Simulation summary

| Crystal | Symmetry | Method | Result |
|---|---|---|---|
| Ca6GaN5 | P63/mcm | r2SCAN meta-GGA | frequency of the most intense Raman mode 194 cm⁻¹; area fraction of the most intense Raman line in per cent 56; differential Raman cross section per unit volume of the strongest line 1300 ×10⁻⁹ per cm per sr; spectrally integrated Raman efficiency (all bands) 2300 ×10⁻⁹ per cm per sr; mean ε∞ 5.12 |
| Sr2CuGaO3S | P4/nmm | r2SCAN meta-GGA | frequency of the most intense Raman mode 287 cm⁻¹; area fraction of the most intense Raman line in per cent 34; differential Raman cross section per unit volume of the strongest line 350 ×10⁻⁹ per cm per sr; spectrally integrated Raman efficiency (all bands) 1000 ×10⁻⁹ per cm per sr; mean ε∞ 4.88 |
| Pd2ZrIn | Fm-3m | r2SCAN meta-GGA | frequency of the most intense Raman mode 70 cm⁻¹ |
| KZnB3O6 | P-1 | r2SCAN meta-GGA | frequency of the most intense Raman mode 767 cm⁻¹; area fraction of the most intense Raman line in per cent 10; differential Raman cross section per unit volume of the strongest line 5.7 ×10⁻⁹ per cm per sr; spectrally integrated Raman efficiency (all bands) 60 ×10⁻⁹ per cm per sr; mean ε∞ 2.47 |
| full-Heusler Co2MnGa | - | r2SCAN meta-GGA | frequency of the most intense Raman mode 227 cm⁻¹ |
| TlSmP2Se6 | P21 | r²SCAN+rVV10 and r²SCAN | frequency of the most intense Raman mode 222 cm⁻¹; area fraction of the most intense Raman line in per cent 35; differential Raman cross section per unit volume of the strongest line 5900 ×10⁻⁹ per cm per sr; spectrally integrated Raman efficiency (all bands) 17000 ×10⁻⁹ per cm per sr; mean ε∞ 7.46 |
| Y2Be2SiO7 | P-421m | r2SCAN meta-GGA | frequency of the most intense Raman mode 922 cm⁻¹; area fraction of the most intense Raman line in per cent 15; differential Raman cross section per unit volume of the strongest line 12 ×10⁻⁹ per cm per sr; spectrally integrated Raman efficiency (all bands) 82 ×10⁻⁹ per cm per sr; mean ε∞ 3.39 |
| half-Heusler YNiSb | - | r2SCAN meta-GGA | frequency of the most intense Raman mode 166 cm⁻¹; area fraction of the most intense Raman line in per cent 92; differential Raman cross section per unit volume of the strongest line 12000 ×10⁻⁹ per cm per sr; spectrally integrated Raman efficiency (all bands) 13000 ×10⁻⁹ per cm per sr; mean ε∞ 16.68 |
| La3Si2O7Cl3 | P21 | r2SCAN meta-GGA | frequency of the most intense Raman mode 360 cm⁻¹; area fraction of the most intense Raman line in per cent 8; differential Raman cross section per unit volume of the strongest line 18 ×10⁻⁹ per cm per sr; spectrally integrated Raman efficiency (all bands) 240 ×10⁻⁹ per cm per sr; mean ε∞ 3.59 |
| BaZnO2 | Pna21 | r2SCAN meta-GGA | frequency of the most intense Raman mode 58 cm⁻¹; area fraction of the most intense Raman line in per cent 10; differential Raman cross section per unit volume of the strongest line 51 ×10⁻⁹ per cm per sr; spectrally integrated Raman efficiency (all bands) 500 ×10⁻⁹ per cm per sr; mean ε∞ 3.90 |
| Al5Sb3Se3 | Pmm2 | r²SCAN+rVV10 and r²SCAN | frequency of the most intense Raman mode 93 cm⁻¹; area fraction of the most intense Raman line in per cent 55; differential Raman cross section per unit volume of the strongest line 2500 ×10⁻⁹ per cm per sr; spectrally integrated Raman efficiency (all bands) 4500 ×10⁻⁹ per cm per sr; mean ε∞ 7.40 |
| BiZnO3 | R3 | r2SCAN meta-GGA | frequency of the most intense Raman mode 579 cm⁻¹; area fraction of the most intense Raman line in per cent 46; differential Raman cross section per unit volume of the strongest line 9100 ×10⁻⁹ per cm per sr; spectrally integrated Raman efficiency (all bands) 20000 ×10⁻⁹ per cm per sr; mean ε∞ 6.46 |
| Ba(N3)2 | P21/m | r2SCAN meta-GGA | frequency of the most intense Raman mode 155 cm⁻¹; area fraction of the most intense Raman line in per cent 17; differential Raman cross section per unit volume of the strongest line 250 ×10⁻⁹ per cm per sr; spectrally integrated Raman efficiency (all bands) 1500 ×10⁻⁹ per cm per sr; mean ε∞ 2.93 |
| hexagonal perovskite Ba5Ta4O15 | - | r2SCAN meta-GGA | frequency of the most intense Raman mode 764 cm⁻¹; area fraction of the most intense Raman line in per cent 42; differential Raman cross section per unit volume of the strongest line 370 ×10⁻⁹ per cm per sr; spectrally integrated Raman efficiency (all bands) 880 ×10⁻⁹ per cm per sr; mean ε∞ 4.39 |
| LaGeBO5 stillwellite | P31 | r2SCAN meta-GGA | frequency of the most intense Raman mode 381 cm⁻¹; area fraction of the most intense Raman line in per cent 11; differential Raman cross section per unit volume of the strongest line 34 ×10⁻⁹ per cm per sr; spectrally integrated Raman efficiency (all bands) 320 ×10⁻⁹ per cm per sr; mean ε∞ 3.45 |
| LiSrPO4 | P61 | r2SCAN meta-GGA | frequency of the most intense Raman mode 940 cm⁻¹; area fraction of the most intense Raman line in per cent 42; differential Raman cross section per unit volume of the strongest line 44 ×10⁻⁹ per cm per sr; spectrally integrated Raman efficiency (all bands) 110 ×10⁻⁹ per cm per sr; mean ε∞ 2.62 |